Relaxed structures from a DFT study of these cases:
- an O vacancy with added 2 H near the interface of amorphous Al2O3 on amorphous SiO2
- an O vacancy near the interface of amorphous Al2O3 on amorphous SiO2

They can include metastable forms and reference structures, such as a clean host or a free molecule. Learned potentials proposed many of the starting structures, and made any amorphous part.

A periodic cell (Al52H2O147Si35, charge +2), relaxed in r2SCAN:
236
Lattice="11 0 0 0 11 0 0 0 24.3453" pbc="T T T"
Al 2.405 8.371 0.022
Al 5.362 0.987 0.127
Al 2.526 2.908 0.122
O 2.892 6.332 0.169
Si 7.148 7.41 0.219
O 4.208 8.685 0.349
O 1.078 1.95 0.367
Si 8.935 5.153 0.402
O 4.095 2.159 0.511
Al 6.037 4.806 0.567
O 2.38 10.266 0.593
Al 0.889 0.208 0.726
Al 10.551 2.81 0.828
O 7.69 4.342 1.141
O 9.482 1.536 1.171
O 6.101 6.536 1.166
Al 9.867 7.756 1.199
O 8.109 8.306 1.224
Al 3.842 9.997 1.583
O 5.143 0.176 1.736
O 9.566 6.036 1.655
O 1.881 7.966 1.683
O 2.666 3.727 1.755
Al 2.412 6.286 1.902
O 5.473 4.112 2.076
Al 4.199 2.958 2.165
O 10.951 3.553 2.392
Al 8.522 1.258 2.536
O 0.632 10.861 2.484
O 10.527 8.532 2.569
Al 7.432 9.088 2.795
Al 1.274 9.188 2.825
O 7.509 10.831 2.766
Al 5.474 6.763 2.889
Al 7.164 4.098 2.981
Al 10.352 5.147 2.99
O 1.244 5.539 3.005
O 5.832 8.45 2.976
O 7.11 2.264 3.108
O 3.731 6.418 3.143
Al 5.947 0.854 3.232
Al 1.549 3.675 3.182
O 3.083 9.859 3.166
O 4.435 1.989 3.622
O 8.791 4.352 3.714
Al 0.327 0.87 3.886
O 1.669 1.988 3.895
O 6.404 5.609 3.941
O 9.607 1.345 3.954
O 8.405 8.4 4.076
O 10.171 6.277 4.322
Al 10.208 8.007 4.287
O 2.8 4.046 4.436
O 0.977 8.579 4.482
Al 3.04 5.748 4.697
Al 3.885 10.289 4.653
O 5.566 10.848 4.679
Al 3.176 2.325 4.966
Al 9.141 5.202 5.333
Al 9.403 2.391 5.364
O 10.887 3.305 5.413
O 0.255 10.901 5.443
O 3.021 0.53 5.602
O 3.569 8.814 5.615
Al 6.228 5.939 5.749
O 4.395 5.718 5.808
Al 7.888 8.228 5.769
Al 1.88 8.343 5.913
O 8.033 6.405 6.047
O 1.989 6.598 6.041
O 8.397 3.665 6.1
O 7.975 10.043 6.116
Al 6.508 0.049 6.211
O 6.116 7.72 6.17
O 9.86 8.358 6.171
Al 9.7 10.436 6.4
Al 1.603 0.153 6.551
O 9.492 1.244 6.712
O 6.555 1.667 6.694
O 3.512 2.958 6.708
O 10.34 5.492 6.721
Al 4.738 8.519 6.871
Al 10.952 3.911 7.017
O 6.087 4.609 7.052
Al 7.118 3.186 7.172
Al 4.316 4.555 7.224
O 5.606 9.989 7.243
O 1.705 9.513 7.342
Al 9.816 6.95 7.532
O 1.27 1.419 7.721
O 1.512 4.23 7.709
Al 1.795 5.952 7.694
Al 2.463 2.785 8.219
O 10.122 10.482 8.162
Al 10.487 1.3 8.294
O 3.467 5.877 8.327
O 10.13 3.091 8.389
O 0.494 6.995 8.426
O 8.768 8.129 8.493
O 4.025 8.756 8.565
O 8.752 5.699 8.755
O 7.362 3.345 8.999
O 4.235 3.652 9.011
Al 2.441 9.383 8.973
Al 5.722 9.625 8.963
Al 8.944 9.713 9.197
Al 9.009 4.056 9.348
O 7.321 10.374 9.345
Al 7.779 7.007 9.375
O 5.087 0.229 9.587
O 6.223 7.913 9.647
Al 5.834 3.707 9.844
O 1.919 2.698 9.951
Al 3.611 5.159 10.036
O 2.476 10.825 10.025
O 10.803 0.998 10.176
Al 0.665 6.849 10.181
O 1.746 5.446 10.257
O 1.906 8.233 10.35
Al 6.68 0.667 10.465
O 5.47 5.346 10.466
Al 1.489 1.236 10.835
O 9.512 9.833 10.821
Al 4.043 0.159 10.949
O 9.832 4.137 10.899
O 8.271 1.199 10.972
O 5.857 2.401 11.078
O 7.806 6.71 11.116
Si 9.632 0.372 11.221
Al 5.971 6.974 11.219
O 10.348 7.225 11.183
Al 1.436 3.932 11.31
O 3.925 6.947 11.505
O 3.281 4.098 11.674
Si 2.706 8.092 11.774
O 5.637 10.888 11.877
O 3.01 0.924 12.117
O 7.568 3.964 12.143
Si 9.08 7.043 12.146
H 3.378 9.351 12.127
O 0.891 2.347 12.211
Si 9.158 4.252 12.374
H 3.958 6.463 12.367
Si 6.411 2.958 12.567
O 10.191 0.561 12.724
O 0.88 4.908 12.676
O 6.013 7.77 12.78
O 1.816 7.431 12.894
O 9.245 5.712 13.04
O 8.59 8.22 13.127
Si 10.735 1.966 13.345
O 5.297 3.877 13.3
Si 3.688 4.007 13.263
O 6.792 1.653 13.435
O 9.643 3.126 13.388
Si 6.021 0.22 13.457
Si 1.568 5.954 13.644
Si 3.184 1.099 13.764
Si 7.108 8.4 13.807
O 3.124 5.4 13.915
O 3.093 2.698 14.019
O 6.885 10.015 14.011
O 4.603 0.46 14.184
O 2.071 0.203 14.475
O 0.118 1.744 14.878
O 0.671 6.313 14.883
O 7.045 7.75 15.267
Si 1.008 0.633 15.65
O 0.176 10.382 16.168
Si 10.943 6.503 16.31
O 9.758 5.42 16.494
O 10.322 7.991 16.45
O 1.827 1.319 16.823
Si 6.843 7.844 16.881
O 5.366 7.271 17.202
Si 10.646 9.336 17.295
O 7.048 9.423 17.318
O 1.103 6.293 17.39
O 8.125 1.18 17.64
O 7.775 6.735 17.592
O 1.715 3.743 17.669
Si 8.796 5.505 17.814
O 3.177 8.307 17.892
O 8.139 4.008 17.994
O 9.398 9.953 18.082
Si 7.924 10.585 18.119
Si 1.863 2.221 18.153
Si 1.853 5.217 18.315
O 3.407 5.679 18.3
Si 4.2 7.106 18.285
O 0.699 8.997 18.446
Si 7.973 2.512 18.636
O 3.289 1.994 18.882
O 9.728 6.037 19.031
Si 2.198 8.983 18.983
O 0.724 1.708 19.206
O 2.636 10.495 19.231
O 6.487 2.272 19.267
O 7.252 10.754 19.592
O 1.094 5.153 19.75
O 4.731 7.288 19.82
Si 3.313 0.762 19.943
O 9.026 2.425 19.889
Si 6.308 0.943 20.201
O 4.809 0.39 20.287
Si 10.661 5.697 20.318
O 2.336 8.09 20.329
Si 0.766 1.369 20.813
Si 3.677 7.517 21.043
O 9.706 4.687 21.132
O 2.346 1.174 21.2
O 10.912 0.084 21.263
Si 9.571 3.114 21.268
O 0.016 6.815 21.386
O 0.071 2.587 21.604
O 6.62 1.35 21.704
O 3.403 6.181 21.893
O 4.299 8.626 22.038
O 9.907 8.935 22.143
O 8.584 2.801 22.504
Si 10.083 10.481 22.535
Si 0.029 7.853 22.604
O 8.644 0.175 22.753
Si 7.719 1.484 22.863
O 1.533 8.359 22.904
O 2.515 4.056 23.224
Si 3.455 5.352 23.274
Si 5.062 9.138 23.331
O 5.123 10.71 23.371
O 6.478 8.355 23.484
O 4.982 4.899 23.598
O 8.029 6.22 23.868
O 10.837 10.506 23.949
O 10.53 7.315 24.049
O 6.902 1.704 24.24
O 10.056 4.185 24.216

A periodic cell (Al52H2O147Si35, charge +2), relaxed in r2SCAN:
236
Lattice="11 0 0 0 11 0 0 0 24.3453" pbc="T T T"
Al 2.418 8.38 0.007
Al 5.376 0.994 0.115
Al 2.532 2.909 0.1
O 2.908 6.343 0.161
Si 7.153 7.409 0.215
O 4.222 8.698 0.345
O 1.082 1.954 0.354
Si 8.946 5.158 0.397
O 4.1 2.156 0.49
Al 6.054 4.807 0.558
O 2.393 10.28 0.571
Al 0.897 0.212 0.716
Al 10.555 2.813 0.819
O 7.706 4.342 1.14
O 9.483 1.541 1.161
O 6.11 6.536 1.167
Al 9.873 7.763 1.19
O 8.114 8.309 1.218
Al 3.846 10.012 1.57
O 5.157 0.18 1.723
O 2.679 3.729 1.731
O 9.569 6.045 1.651
O 1.891 7.977 1.668
Al 2.424 6.298 1.892
Al 4.212 2.959 2.137
O 5.487 4.113 2.067
O 10.953 3.549 2.387
Al 8.531 1.255 2.529
O 0.639 10.858 2.473
O 10.534 8.529 2.565
Al 7.441 9.084 2.793
Al 1.279 9.187 2.819
O 7.519 10.827 2.763
Al 5.486 6.761 2.891
Al 7.179 4.094 2.974
Al 10.363 5.152 2.976
O 1.242 5.542 2.965
O 5.842 8.447 2.98
O 7.122 2.262 3.104
Al 1.561 3.682 3.149
O 3.739 6.419 3.143
Al 5.958 0.852 3.224
O 3.088 9.864 3.15
O 4.447 1.988 3.592
O 8.806 4.353 3.712
Al 0.34 0.873 3.872
O 9.617 1.34 3.943
O 1.684 1.988 3.856
O 6.419 5.603 3.943
O 8.414 8.383 4.071
O 10.193 6.267 4.326
Al 10.218 7.999 4.282
O 2.807 4.051 4.407
O 0.988 8.566 4.474
Al 3.893 10.277 4.64
Al 3.067 5.741 4.7
O 5.571 10.85 4.674
Al 3.188 2.318 4.914
Al 9.162 5.188 5.331
Al 9.423 2.369 5.363
O 10.92 3.255 5.43
O 0.258 10.898 5.428
O 3.022 0.524 5.58
O 3.575 8.795 5.587
O 4.417 5.72 5.818
Al 6.254 5.931 5.751
Al 7.903 8.223 5.767
Al 1.889 8.316 5.904
O 1.998 6.568 6.04
O 8.422 3.649 6.094
O 8.067 6.395 6.071
O 6.135 7.712 6.144
O 7.98 10.036 6.111
Al 6.509 0.036 6.214
O 9.865 8.353 6.165
Al 9.709 10.415 6.394
Al 1.612 0.128 6.532
O 3.562 2.958 6.63
O 9.502 1.228 6.715
O 6.562 1.655 6.697
O 10.367 5.456 6.723
Al 4.743 8.498 6.844
Al 10.968 3.872 7.028
O 6.113 4.599 7.056
Al 7.146 3.17 7.167
Al 4.34 4.561 7.232
O 5.604 9.97 7.239
O 1.696 9.49 7.317
Al 9.8 6.913 7.527
O 1.298 1.402 7.71
O 1.534 4.172 7.734
Al 1.779 5.915 7.694
Al 2.556 2.736 8.101
O 10.123 10.463 8.159
Al 10.5 1.272 8.281
O 3.445 5.846 8.334
O 10.162 3.065 8.417
O 0.481 6.974 8.412
O 8.765 8.094 8.497
O 4 8.703 8.51
O 8.781 5.67 8.784
O 7.403 3.308 8.987
O 4.235 3.602 8.958
Al 2.416 9.311 8.957
Al 5.715 9.556 8.956
Al 8.934 9.686 9.186
O 7.309 10.346 9.341
Al 9.037 4.03 9.377
Al 7.77 6.968 9.394
O 6.224 7.869 9.601
O 5.031 0.082 9.658
Al 5.839 3.652 9.786
O 2.196 2.479 9.928
Al 3.645 5.329 10.101
O 2.426 10.719 10.051
O 10.83 1.013 10.164
Al 0.611 6.867 10.176
O 1.646 5.414 10.279
O 1.86 8.194 10.335
H 2.987 2.806 10.405
O 5.528 5.255 10.419
Al 6.644 0.599 10.492
O 9.55 9.822 10.794
Al 1.495 1.105 10.896
O 9.917 4.13 10.938
O 8.261 1.147 10.988
O 5.849 2.345 11.028
Al 3.998 10.901 11.032
O 7.752 6.676 11.13
O 3.977 6.9 11.096
Si 9.645 0.357 11.2
Al 5.862 6.933 11.199
O 10.296 7.19 11.197
Al 1.261 4.095 11.464
Si 2.866 7.927 11.629
O 3.169 4.078 11.677
H 3.573 9.219 11.924
O 5.643 10.853 11.922
O 2.971 0.81 12.141
O 7.585 3.893 12.067
O 0.896 2.404 12.155
Si 9.02 7.016 12.152
Si 9.14 4.234 12.386
Si 6.394 2.927 12.509
O 10.281 0.555 12.678
O 5.959 7.812 12.731
O 0.821 5.008 12.844
O 2.029 7.404 12.862
O 9.175 5.686 13.058
O 8.547 8.206 13.119
O 5.279 3.864 13.208
Si 10.76 1.974 13.323
Si 3.67 3.99 13.266
O 6.771 1.655 13.429
O 9.636 3.097 13.383
Si 6.03 0.206 13.486
Si 1.665 6.032 13.725
Si 3.19 1.037 13.789
Si 7.056 8.393 13.781
O 3.113 2.638 13.985
O 3.109 5.296 14.039
O 6.906 10.014 14.04
O 4.609 0.415 14.215
O 2.078 0.159 14.523
O 0.168 1.761 14.844
O 0.784 6.539 14.93
O 6.987 7.73 15.237
Si 1.012 0.646 15.667
O 0.127 10.447 16.211
Si 10.988 6.581 16.331
O 9.828 5.457 16.456
O 10.308 8.038 16.508
O 1.836 1.353 16.822
Si 6.852 7.834 16.856
O 5.385 7.268 17.224
O 7.084 9.412 17.296
Si 10.639 9.382 17.343
O 1.117 6.341 17.438
O 7.8 6.717 17.534
O 8.138 1.177 17.63
O 1.706 3.773 17.673
Si 8.838 5.505 17.762
O 8.194 4 17.933
O 3.197 8.321 17.899
Si 7.92 10.587 18.121
Si 1.86 2.251 18.156
O 9.4 9.97 18.163
Si 1.86 5.24 18.337
O 3.417 5.691 18.327
Si 4.215 7.116 18.299
O 0.724 9.048 18.462
Si 7.996 2.522 18.609
O 3.283 2.032 18.891
O 9.74 6.032 19.006
Si 2.225 9.007 18.989
O 0.723 1.716 19.2
O 6.505 2.302 19.238
O 2.675 10.517 19.233
O 7.216 10.77 19.576
O 1.098 5.156 19.77
O 4.747 7.306 19.832
Si 3.314 0.798 19.949
O 9.031 2.448 19.878
Si 6.311 0.985 20.188
O 4.809 0.454 20.311
Si 10.657 5.71 20.308
O 2.348 8.108 20.331
Si 0.762 1.391 20.811
Si 3.685 7.53 21.046
O 9.691 4.715 21.129
O 2.338 1.194 21.203
O 10.902 0.116 21.274
Si 9.574 3.138 21.258
O 0.005 6.843 21.363
O 0.079 2.625 21.587
O 6.645 1.395 21.685
O 3.414 6.191 21.891
O 4.294 8.641 22.046
O 9.904 8.953 22.138
O 8.607 2.816 22.507
Si 10.077 10.496 22.539
Si 0.023 7.866 22.593
O 8.636 0.184 22.762
Si 7.729 1.507 22.858
O 1.528 8.364 22.901
O 2.524 4.066 23.212
Si 3.467 5.358 23.268
Si 5.079 9.146 23.328
O 5.162 10.716 23.357
O 6.486 8.346 23.473
O 4.993 4.901 23.594
O 8.027 6.214 23.863
O 10.518 7.317 24.034
O 10.833 10.508 23.953
O 6.904 1.736 24.23
O 10.072 4.196 24.214

A periodic cell (Al52H2O147Si35, charge +4), relaxed in r2SCAN:
236
Lattice="11 0 0 0 11 0 0 0 24.3453" pbc="T T T"
Al 2.426 8.373 0.032
Al 5.346 0.997 0.135
Al 2.501 2.907 0.121
O 2.875 6.355 0.168
Si 7.118 7.411 0.226
O 1.051 1.94 0.358
Si 8.881 5.145 0.392
O 4.221 8.702 0.36
O 4.071 2.163 0.503
Al 5.988 4.811 0.565
O 2.392 10.27 0.587
Al 0.906 0.199 0.742
Al 10.53 2.802 0.809
O 7.644 4.34 1.133
O 9.446 1.541 1.187
O 6.063 6.538 1.166
Al 9.831 7.771 1.212
O 8.078 8.306 1.236
O 9.546 6.039 1.616
Al 3.845 9.997 1.61
O 5.132 0.195 1.741
O 1.872 7.976 1.683
O 2.62 3.699 1.767
Al 2.389 6.295 1.906
O 5.427 4.112 2.071
Al 4.163 2.946 2.168
O 10.895 3.535 2.386
O 0.625 10.849 2.489
Al 8.498 1.253 2.573
O 10.52 8.52 2.583
Al 7.402 9.085 2.818
O 7.489 10.83 2.783
O 1.156 5.517 2.907
Al 5.433 6.768 2.9
Al 1.272 9.174 2.852
Al 7.106 4.102 2.976
Al 10.319 5.158 2.951
O 5.795 8.454 2.972
O 7.094 2.275 3.114
Al 1.507 3.667 3.196
O 3.684 6.407 3.171
O 3.067 9.856 3.179
Al 5.921 0.865 3.255
O 4.41 2 3.631
O 8.753 4.424 3.673
Al 0.318 0.837 3.908
O 1.63 1.991 3.915
O 6.372 5.6 3.933
O 9.603 1.346 3.965
O 8.39 8.374 4.078
O 10.165 6.262 4.316
Al 10.197 8.011 4.309
O 2.735 4.065 4.447
O 0.972 8.547 4.5
Al 3.87 10.275 4.676
O 5.551 10.836 4.678
Al 3.059 5.743 4.768
Al 3.162 2.331 4.99
Al 9.411 2.336 5.415
O 10.861 3.321 5.407
Al 9.136 5.173 5.351
O 0.247 10.881 5.458
O 3.001 0.528 5.597
O 3.567 8.795 5.624
O 4.42 5.686 5.829
Al 6.233 5.925 5.769
Al 7.88 8.205 5.785
Al 1.878 8.327 5.946
O 8.02 6.378 6.016
O 8.388 3.631 6.052
O 2.005 6.581 6.09
O 7.987 10.021 6.11
Al 6.517 0.02 6.201
O 6.113 7.708 6.177
O 9.857 8.333 6.179
Al 9.708 10.394 6.448
Al 1.602 0.151 6.576
O 6.596 1.652 6.628
O 9.512 1.211 6.749
O 3.528 2.953 6.697
O 10.316 5.47 6.718
Al 4.735 8.511 6.891
Al 10.99 3.907 7.037
O 6.114 4.586 7.054
Al 7.131 3.162 7.169
O 5.615 9.984 7.244
Al 4.346 4.533 7.269
O 1.696 9.508 7.347
Al 9.849 6.938 7.573
O 1.282 1.431 7.729
O 1.55 4.228 7.709
Al 1.858 5.944 7.782
O 10.142 10.464 8.199
Al 10.518 1.29 8.346
Al 2.517 2.793 8.267
O 3.542 5.876 8.344
O 10.136 3.087 8.382
O 0.5 6.972 8.433
O 8.8 8.118 8.519
O 4.018 8.766 8.559
O 8.751 5.681 8.768
O 7.374 3.276 8.982
O 4.23 3.608 8.993
Al 2.431 9.383 8.986
Al 5.734 9.618 8.966
Al 8.964 9.701 9.246
Al 9.003 4.03 9.36
Al 7.791 6.998 9.387
O 7.337 10.363 9.36
O 5.092 0.181 9.642
O 6.237 7.902 9.603
Al 5.824 3.618 9.82
O 1.93 2.699 9.975
O 2.471 10.828 10.023
Al 3.683 5.291 10.124
O 10.814 1.006 10.207
O 1.77 5.463 10.222
Al 0.671 6.859 10.201
O 1.888 8.236 10.331
O 5.577 5.259 10.402
Al 6.688 0.637 10.508
Al 1.517 1.236 10.865
O 9.825 4.138 10.903
O 9.526 9.836 10.869
Al 4.031 0.043 10.993
O 8.276 1.184 11.015
O 5.868 2.369 11.103
Al 5.876 6.898 11.107
O 7.743 6.766 11.151
O 4.045 6.944 11.162
O 10.311 7.219 11.154
Si 9.649 0.379 11.261
Al 1.49 3.952 11.31
Si 2.878 7.963 11.628
O 3.312 4.149 11.7
O 5.674 10.839 11.921
H 3.556 9.257 11.958
O 3.02 0.87 12.14
Si 9.067 7.03 12.13
O 0.932 2.368 12.236
O 7.588 3.947 12.161
Si 9.17 4.249 12.384
Si 6.414 2.965 12.579
O 0.901 4.963 12.643
O 10.218 0.586 12.758
O 2.02 7.396 12.831
O 6.006 7.67 12.923
O 9.225 5.721 13.043
O 8.594 8.234 13.114
O 5.325 3.912 13.314
Si 3.71 4.024 13.292
Si 10.774 1.995 13.364
O 9.684 3.156 13.416
Si 6.029 0.233 13.484
O 6.784 1.664 13.471
H 5.313 7.324 13.509
Si 1.633 5.978 13.621
Si 3.205 1.075 13.778
Si 7.229 8.456 13.916
O 3.154 2.671 14.01
O 3.096 5.326 14.053
O 6.909 10.026 14.061
O 4.613 0.408 14.217
O 2.091 0.2 14.516
O 0.673 6.435 14.803
O 0.155 1.779 14.903
O 7.079 7.744 15.319
Si 1.023 0.651 15.664
Si 10.963 6.544 16.241
O 0.165 10.412 16.181
O 9.773 5.459 16.448
O 10.309 8.015 16.457
O 1.829 1.305 16.87
Si 6.872 7.858 16.943
O 5.384 7.31 17.226
O 1.119 6.307 17.327
O 7.081 9.435 17.348
Si 10.658 9.355 17.295
O 8.144 1.186 17.646
O 7.789 6.733 17.63
O 1.726 3.762 17.661
Si 8.834 5.51 17.777
O 3.2 8.343 17.923
O 8.178 4.014 17.963
O 9.425 9.965 18.122
Si 7.957 10.598 18.141
Si 1.878 2.248 18.16
Si 1.871 5.248 18.267
O 3.425 5.707 18.271
Si 4.213 7.128 18.302
O 0.713 9.001 18.445
Si 7.998 2.531 18.612
O 3.299 2.025 18.905
O 9.756 6.026 19.011
Si 2.202 9.012 19.002
O 0.738 1.776 19.243
O 6.512 2.293 19.259
O 2.617 10.527 19.275
O 7.278 10.778 19.614
O 1.143 5.217 19.726
O 4.731 7.295 19.843
O 9.038 2.458 19.882
Si 3.321 0.794 19.96
Si 6.313 0.959 20.184
O 4.821 0.398 20.28
Si 10.707 5.729 20.286
O 2.332 8.115 20.348
Si 0.794 1.41 20.832
O 9.769 4.711 21.121
Si 3.672 7.526 21.057
O 2.366 1.212 21.23
O 10.93 0.122 21.285
Si 9.572 3.145 21.257
O 0.007 6.857 21.369
O 6.603 1.407 21.69
O 0.045 2.584 21.658
O 3.362 6.193 21.898
O 4.269 8.635 22.067
O 9.904 8.987 22.117
O 8.534 2.868 22.467
Si 10.078 10.531 22.54
Si 0.009 7.884 22.589
O 8.65 0.246 22.737
Si 7.695 1.535 22.858
O 1.504 8.399 22.926
O 2.461 4.076 23.24
Si 3.421 5.358 23.274
Si 5.068 9.152 23.338
O 5.158 10.725 23.359
O 6.476 8.358 23.475
O 4.944 4.893 23.589
O 7.997 6.224 23.861
O 10.474 7.381 24.027
O 10.804 10.526 23.971
O 6.885 1.739 24.232
O 10 4.166 24.2

A periodic cell (Al52H2O147Si35, charge +4), relaxed in r2SCAN:
236
Lattice="11 0 0 0 11 0 0 0 24.3453" pbc="T T T"
Al 5.34 0.946 0.145
Al 2.561 2.928 0.138
Al 2.513 8.339 0.072
O 2.929 6.291 0.166
Si 7.221 7.377 0.168
O 4.325 8.582 0.287
O 1.16 1.917 0.439
Si 8.984 5.111 0.396
O 4.101 2.153 0.541
Al 6.075 4.773 0.524
O 2.572 10.153 0.717
Al 1.13 0.152 0.787
Al 10.617 2.766 0.849
O 7.729 4.312 1.115
O 6.174 6.504 1.123
O 9.452 1.563 1.153
Al 9.921 7.734 1.228
O 8.168 8.288 1.181
O 9.633 6.003 1.634
O 5.178 0.144 1.736
O 1.967 7.889 1.714
O 2.68 3.787 1.773
Al 4.129 9.715 1.758
Al 2.45 6.187 1.908
O 5.5 4.101 2.035
Al 4.208 2.978 2.181
O 10.977 3.532 2.409
O 0.757 10.819 2.52
Al 8.538 1.255 2.554
O 10.626 8.502 2.579
O 5.737 8.536 2.686
Al 7.43 9.096 2.707
O 7.539 10.829 2.748
Al 5.477 6.778 2.829
Al 7.161 4.094 2.949
Al 1.405 9.127 2.875
Al 10.378 5.133 3.004
O 1.235 5.519 3.04
O 7.134 2.265 3.12
Al 5.936 0.869 3.205
Al 1.57 3.667 3.242
O 3.756 6.389 3.161
O 3.187 9.714 3.274
O 4.455 2.012 3.627
O 8.79 4.394 3.685
Al 0.379 0.81 3.913
O 9.668 1.343 3.929
O 6.411 5.615 3.873
O 1.675 1.991 3.961
O 8.417 8.339 3.95
O 10.159 6.263 4.343
Al 10.26 8.006 4.286
O 2.844 4.056 4.461
O 1.038 8.528 4.535
O 5.573 10.811 4.589
Al 3.039 5.769 4.757
Al 3.929 10.177 4.794
Al 3.212 2.306 5.001
Al 9.433 2.359 5.362
O 10.858 3.376 5.399
Al 9.121 5.17 5.363
O 0.278 10.857 5.464
O 3.05 0.491 5.636
Al 7.907 8.208 5.643
Al 6.222 5.954 5.676
O 6.135 7.806 5.699
O 3.618 8.726 5.811
O 4.393 5.816 5.87
Al 6.564 0.016 6.048
O 8.364 3.607 6.043
Al 1.91 8.301 6.011
O 8.008 10.029 5.979
O 8.001 6.388 6.051
O 1.956 6.549 6.124
O 9.835 8.348 6.137
Al 9.703 10.384 6.413
Al 1.618 0.143 6.587
O 9.532 1.209 6.679
O 6.564 1.588 6.655
O 3.501 2.95 6.723
O 10.272 5.477 6.752
O 6.051 4.547 6.939
Al 4.975 8.319 6.92
Al 10.951 3.916 7.046
Al 7.068 3.135 7.118
O 5.596 9.983 7.053
Al 4.293 4.558 7.236
O 1.673 9.511 7.4
Al 9.753 6.959 7.558
O 1.237 1.421 7.732
O 1.514 4.244 7.722
Al 1.776 5.968 7.831
O 9.921 10.457 8.207
Al 10.441 1.267 8.309
Al 2.455 2.804 8.273
O 5.889 7.244 8.311
O 10.071 3.067 8.364
O 3.5 5.961 8.384
O 0.408 7.026 8.427
O 8.541 8.101 8.417
O 8.653 5.634 8.737
H 5.094 6.794 8.668
Al 5.403 10.223 8.716
O 4.072 9.059 8.768
O 7.246 3.278 8.951
O 4.131 3.686 9.009
Al 2.381 9.44 9.045
Al 7.484 6.858 9.086
Al 8.697 9.669 9.213
Al 8.902 3.99 9.319
O 7.01 10.283 9.434
O 4.949 0.696 9.54
Al 5.721 3.602 9.83
O 1.831 2.744 9.978
O 2.384 10.922 10.011
O 10.731 0.992 10.177
Al 3.574 5.296 10.164
O 1.664 5.506 10.178
Al 0.575 6.935 10.199
O 1.855 8.258 10.333
Al 6.56 0.746 10.527
O 5.502 5.228 10.482
O 8.176 1.284 10.828
O 9.289 9.9 10.822
Al 3.921 0.276 10.914
Al 1.384 1.296 10.873
O 9.659 4.097 10.881
O 7.415 7.068 10.87
O 10.103 7.329 10.966
O 4.006 6.945 11.144
Si 9.503 0.436 11.186
O 5.747 2.433 11.166
Al 1.345 4.006 11.293
Al 5.769 6.621 11.593
O 3.164 4.195 11.732
Si 2.857 7.989 11.652
O 5.49 10.906 11.819
Si 8.819 7.226 11.907
H 3.488 9.273 12.011
O 2.868 0.962 12.114
O 0.769 2.431 12.224
O 7.432 3.976 12.249
Si 9.017 4.338 12.347
O 0.704 5.061 12.563
O 9.973 0.717 12.705
Si 6.263 2.985 12.656
O 8.943 5.88 12.782
O 1.914 7.4 12.783
O 8.4 8.35 12.975
O 5.918 7.48 13.069
Si 10.591 2.086 13.349
Si 3.535 4.046 13.338
Si 5.839 0.19 13.437
O 9.596 3.336 13.445
O 5.156 3.93 13.37
O 6.628 1.621 13.454
Si 1.457 6.024 13.589
Si 3.029 1.1 13.76
Si 7.027 8.362 13.864
O 2.981 2.687 14.036
O 6.633 9.946 13.999
O 2.862 5.312 14.086
O 4.429 0.416 14.161
O 1.895 0.223 14.461
O 0.477 6.502 14.746
O 10.966 1.797 14.88
O 7.243 7.815 15.351
Si 0.863 0.686 15.639
Si 10.875 6.579 16.235
O 0.036 10.45 16.205
O 9.697 5.491 16.478
O 10.246 8.042 16.532
O 1.716 1.343 16.816
Si 6.892 7.902 16.926
O 1.093 6.31 17.246
O 5.381 7.362 17.153
Si 10.615 9.385 17.347
O 7.075 9.472 17.391
O 8.143 1.215 17.713
O 1.667 3.772 17.65
O 7.739 6.769 17.712
Si 8.79 5.547 17.827
O 3.181 8.33 17.891
O 8.15 4.046 18.021
Si 1.822 2.253 18.129
Si 1.851 5.272 18.204
O 3.413 5.706 18.159
Si 4.215 7.118 18.226
O 9.41 9.982 18.226
Si 7.942 10.621 18.197
O 0.727 9.045 18.45
Si 7.997 2.563 18.672
O 3.263 2.021 18.838
O 9.739 6.049 19.048
Si 2.222 9.021 18.992
O 0.707 1.775 19.235
O 2.677 10.526 19.249
O 6.522 2.33 19.34
O 1.161 5.295 19.685
O 7.252 10.793 19.662
O 4.735 7.239 19.769
Si 3.32 0.826 19.932
O 9.047 2.505 19.933
Si 6.321 0.986 20.248
O 4.811 0.49 20.332
Si 10.732 5.773 20.295
O 2.376 8.127 20.339
Si 0.782 1.408 20.824
Si 3.726 7.511 21.016
O 2.36 1.232 21.196
O 9.85 4.737 21.167
O 10.95 0.1 21.278
Si 9.595 3.178 21.309
O 0.043 6.919 21.36
O 0.05 2.563 21.69
O 6.671 1.383 21.752
O 3.415 6.196 21.889
O 4.393 8.622 21.975
O 9.959 9.005 22.25
O 8.54 2.915 22.515
Si 0.095 7.893 22.626
Si 10.17 10.564 22.605
O 8.757 0.3 22.848
Si 7.747 1.553 22.933
O 1.597 8.402 22.95
O 2.543 4.043 23.209
Si 3.491 5.338 23.253
Si 5.153 9.101 23.285
O 6.577 8.317 23.413
O 5.234 10.675 23.353
O 5.02 4.878 23.554
O 8.124 6.189 23.838
O 10.992 10.582 23.982
O 10.602 7.336 24.059
O 10.111 4.132 24.216
O 6.878 1.735 24.275
